Simulation summary

Formula	Symmetry	Method	Result
orthorhombic BeLi4N2	Pnnm	DFT (PBE)	D_calc 1.66 g/cm^3; energy above the convex hull of competing phases 55 meV atom⁻¹; cohesive energy 3.50 eV/atom
tetragonal Au2CdO2	I41/amd	r2SCAN+rVV10	D_calc 11.18 g/cm^3; energy above the convex hull of competing phases 309 meV atom⁻¹; cohesive energy 3.27 eV/atom
cubic ZnCo2Nb	Fm-3m	DFT (r2SCAN)	D_calc 8.82 g/cm^3; energy above the convex hull of competing phases -63 meV atom⁻¹; cohesive energy 4.52 eV/atom; density of states at the Fermi level 0.30 per eV per atom
triclinic H5S7O12N3	P1	r2SCAN+D4	D_calc 1.89 g/cm^3; energy above the convex hull of competing phases 123 meV atom⁻¹